Computed values

[hybrid DFT (HSE06)] Sc5Si3 (P63/mcm), Y substituting for Sc (Y_{Sc}) (15-fold site), 1/30 substitution: substitution energy = 0.2 eV